First-principles data

Crystal, Symmetry, Theory, Result
MnNi2, "I41/amd, #141", PBEsol, elastic constant C13 148.8 GPa; elastic constant C33 269.0 GPa; elastic constant C44 131.2 GPa; largest spin moment on one atom 3.088 μB; Poisson's ratio (Hill average) 0.288; longitudinal speed of sound in a polycrystal 6.066 km/s
Ti4N3, I4/mmm, r²SCAN, lattice constant a 4.208 Å; lattice constant c 8.498 Å; density 5.153 g/cm³; mean distance to the nearest neighbour 2.060 Å; shortest distance between two atoms 1.998 Å